Calculated properties

Within GGA-PBEsol, Mn2Pd4SiGe (Amm2) (spins alternating (010) planes) is found to have a crystal density of 9.147 g/cm³ and a mean nearest-neighbor separation of 2.499 Å.